Computed values

| formula | symmetry | system | theory | remark | surface energy [J/m²] | experimental value |
|---|---|---|---|---|---|---|
| RbCd₄As₃ | R-3m | (11-20)-oriented surface, 11.2 Å thick | SevenNet-l3i5 (machine-learned potential) | - | 0.32 | - |
| FeB-type titanium monosilicide | - | (100)-oriented surface, 6.5 Å thick | DFT (PBEsol) | - | 2.57 | - |
| Cu (copper) | - | (001)-oriented surface, 10.7 Å thick | r2SCAN+rVV10 | doubtful: it includes the strain energy of another functional's geometry | 1.99 | Cu (Fm-3m): mean surface energy = 1.7 J/m² (approximate, solid-vapour) |
| dhcp Al | P63/mmc | (0001) surface, 4.6 Å film | rSCAN | - | 0.81 | Al (Fm-3m): mean surface energy = 0.98 J/m² (crystal-vapor) |
| Sn₃SeTe₂ | P-3m1 | (10-10)-oriented surface, 3.8 Å thick | SevenNet-0 (machine-learned potential) | - | 0.28 | - |
| ordered NbW₀.₅Mo₀.₅ | Cmm2 | (010)-oriented surface, 4.6 Å thick | DFT (PBE) | - | 2.58 | - |
| PdNiGe₂ | P2₁/m | (010)-oriented surface, 7.0 Å thick | DFT-LDA | doubtful: it includes the strain energy of another functional's geometry | 1.62 | - |
| Fe2Ni3 | Immm | (001) surface, 12.7 Å film | PET-OMat-S (machine-learned potential) | - | 2.45 | - |
| chalcopyrite copper gallium selenide | - | (110)-oriented surface, 4.0 Å thick | DFT-LDA | doubtful: it includes the strain energy of another functional's geometry | 0.51 | - |
| rutile TiO2 | P42/mnm | (100) surface, 9.2 Å film | PET-OMat-S (machine-learned potential) | - | 0.59 | TiO2 (rutile, P42/mnm): mean surface energy = 2.2 J/m² (anhydrous surface) |
| CoPd₂Ni₃ | Amm2 | (010)-oriented surface, 5.6 Å thick | DFT (PBE) | - | 1.82 | - |
| Na2Au | I4/mcm | (101) surface, 8.7 Å film | DFT (PBEsol) | doubtful: it includes the strain energy of another functional's geometry | 0.41 | - |
| W₂Mo | Fmmm | (010)-oriented surface, 6.7 Å thick | PET-OMat-S (machine-learned potential) | - | 3.09 | - |
| Ti₄CN₃ | C2/m | (010)-oriented surface, 7.5 Å thick | DFT (PBEsol) | - | 3.24 | - |
| silicon-II | - | (001)-oriented surface, 5.3 Å thick | SCC-DFTB (tight binding) | - | 0.50 | Si (Fd-3m): surface energy = 1.24 J/m² (single crystal, solid-vapour) |
| KSbS₂ | C2/c | (001)-oriented surface, 14.6 Å thick | DFT (PBEsol) | - | 0.19 | - |
| Pd (palladium) | - | (111)-oriented surface, 4.5 Å thick | DFT (PBEsol) | - | 1.68 | Pd (fcc, Fm-3m): mean surface energy = 2.1 J/m² |
| fluorite cadmium(II) fluoride | - | (111)-oriented surface, 6.2 Å thick | revTPSS | doubtful: it includes the strain energy of another functional's geometry | 0.32 | - |
| Mn (manganese metal) | P4₁32 | (001)-oriented surface, 5.9 Å thick | MEAM (force field) | - | 1.57 | - |
| Si₂CGe | P3m1 | (11-20)-oriented surface, 3.5 Å thick | PET-MAD-S 1.6 (machine-learned potential) | - | 0.50 | - |
| SrF2 | Pnma | (010) surface, 5.7 Å film | PET-MAD-S 1.6+D3(BJ) (machine-learned potential) | - | 0.87 | SrF2 (fluorite, Fm-3m): surface energy = 0.42 J/m² (controlled cleavage) |
| ZrNiAl | P-62m | (10-10)-oriented surface, 5.9 Å thick | PET-OMat-S (machine-learned potential) | - | 1.95 | - |
| wurtzite aluminium phosphide | - | (11-20)-oriented surface, 5.8 Å thick | DFT-LDA | doubtful: it includes the strain energy of another functional's geometry | 1.05 | - |
| Y₂Sc₂InN₅ | I4mm | (110)-oriented surface, 7.0 Å thick | DFT (PBE) | doubtful: it includes the strain energy of another functional's geometry | 0.91 | - |